First-principles data

| compound | symmetry | case | theory | remark | result |
|---|---|---|---|---|---|
| 4H-silicon carbide | - | fluorine–vacancy defect pair (F_C–v_C), 4H polytype, charge 0, spin 1/2, on the quasi-cubic site of C and the quasi-cubic site of C, about C1 symmetry, nucleus: F with 2 Si at 1.80 to 1.86 Å, part of the defect, 2.57 Å from the atom with the most spin | PBEsol on HSE06 geometries | - | spin-up minus spin-down electron count in the atom's Voronoi cell 0.091 electrons |
| diamond cubic Si | Fd-3m | S on Si's site next to interstitial Cl, charge 0, spin 1/2, about Cs symmetry, nucleus: S with 2 Si at 2.18 Å, part of the defect, 3.28 Å from the atom with the most spin | r²SCAN on HSE06 geometries | - | spin-up minus spin-down electron count in the atom's Voronoi cell 0.020 electrons |
| zinc-blende GaP | F-43m | vacancy of Ga next to a vacancy of P, charge +1, spin 1/2, about Cs symmetry, nucleus: Ga with 4 P at 2.34 to 2.38 Å, 2.35 Å from the atom with the most spin, mean of 2 alike | hybrid DFT (HSE06) | - | spin-up minus spin-down electron count in the atom's Voronoi cell 0.014 electrons; s-projected spin magnetization within the atom's PAW sphere -0.003 electrons; site-projected net spin of p character (PAW sphere) 0.003 electrons; integrated d spin density inside the atomic PAW sphere 0.010 electrons |
| beta-Si3N4 | P63/m | C on N's site next to P on Si's site, charge -1, spin 1/2, on the N site with 3 Si at a mean 1.74 Å, about Cs symmetry, nucleus: Si with 4 N at 1.74 to 1.77 Å, 3.02 Å from the atom with the most spin | hybrid DFT (HSE06) | this charge is never the stable one | spin-up minus spin-down electron count in the atom's Voronoi cell 0.008 electrons; s-projected spin magnetization within the atom's PAW sphere 0.003 electrons; site-projected net spin of p character (PAW sphere) 0.003 electrons |
| baddeleyite-type hafnia | - | ruthenium dopant on a hafnium site, charge +1, spin 3/2, about C1 symmetry, nucleus: Ru with 6 O at 1.87 to 2.06 Å, part of the defect and with the most spin | PBEsol on HSE06 geometries | - | spin-up minus spin-down electron count in the atom's Voronoi cell 1.923 electrons |
| ordered Hf0.5Zr0.5O2 | Pc, no. 7 | oxygen self-interstitial, polar orthorhombic phase, Hf and Zr in alternate (001) planes, charge -1, spin 1/2, about C1 symmetry, nucleus: Hf with 7 O at 2.06 to 2.22 Å, 2.07 Å from the atom with the most spin | r²SCAN on HSE06 geometries | this charge is never the stable one | spin-up minus spin-down electron count in the atom's Voronoi cell -0.009 electrons |
| zinc-blende SiGe | F-43m | interstitial C, an ordered alloy, charge +1, spin 1/2, about C2v symmetry, nucleus: Si with 4 Ge at 2.39 to 2.40 Å, 9.17 Å from the atom with the most spin, mean of 4 alike | r²SCAN on HSE06 geometries | sensitive to the k-mesh | spin-up minus spin-down electron count in the atom's Voronoi cell 0.004 electrons |
| sinoite (disilicon dinitride oxide) | - | vacancy–hydrogen defect pair (v_N–H_i), charge +1, spin 1/2, about C1 symmetry, nucleus: Si with 1 H at 1.55 Å, 1 O at 1.59 Å and 2 N at 1.69 to 1.71 Å, 3.52 Å from the atom with the most spin, mean of 2 alike | r²SCAN on HSE06 geometries | this charge is never the stable one | spin-up minus spin-down electron count in the atom's Voronoi cell 0.113 electrons |